Computed values

[r²SCAN] Zr2V3Pt (P63/mmc): Pt-site V_zz = -14.6 ×10²¹ V/m², Pt quadrupolar asymmetry parameter η_Q = 0.01
[r²SCAN] CoNiIr2 (C2/m): Ni quadrupolar asymmetry parameter η_Q = 0.61